* ottemannite Sn2S3, (001) surface: r2SCAN+rVV10 E_vac − E_VBM 5.47 eV [experiment: Sn2S3 (Pnma): ionisation energy 4.66 eV (single crystal, 300 K, XPS)]
* KGeSb (Pnma, no. 62): r2SCAN+rVV10 rigidity modulus 5 GPa, E 13 GPa
* GaLuCs2O4 (Cc, no. 9), (130) surface: DFT (r2SCAN) γ_surf 0.73 J/m^2
* LaAsS3 (Pna21, no. 33): r2SCANh formation energy per atom -1.36 eV atom⁻¹
* NaBaH2F (Pnma): DFT (r2SCAN) V/N 16.9 Å^3/atom
* PbCa2SrTe4 (P4/mmm, no. 123), (001) surface: r2SCAN+rVV10 γ_surf 0.41 J/m^2
* CdTlRbS3 (Cc, no. 9): r2SCAN+rVV10 magnetization M 0.00 μB/atom
* IrZrCa2Sr3 (P4/nmm, no. 129), wavelength: 633, thickness: 10: DFT (PBEsol) smallest principal plasma frequency ħω_p 1.33 eV, plasma frequency anisotropy ω_p,mid/ω_p,max along the principal axes 1, reflectance R at λ = 633 nm 59 %, −ε′/ε″ (633 nm) 0.73, CIELAB lightness 78, red–green coordinate a* 0.00
* FeCo4Ni3 (I4/mmm): DFT (r2SCAN) formation energy per atom -0.02 eV atom⁻¹
* ordered Zr0.5Ti0.5N (P63/mmc, no. 194): hybrid DFT (HSE06) formation energy per atom -1.75 eV atom⁻¹
* Be2CaP2 (P-3m1, no. 164): DFT (r2SCAN) calculated density 2.49 g/cc, decomposition energy ΔE_d (compound minus competing phases) -121 meV per atom, atomisation energy per atom 4.16 eV atom⁻¹
* Ru4ZrSc3 (Im-3m, no. 229), gap: HSE06, wavelength: 365, period: 100, width: 30, height: 150: r2SCAN, with independent particles thin-film refractive index (n) at λ = 365 nm 3.76, k (film, λ = 365 nm) 2.47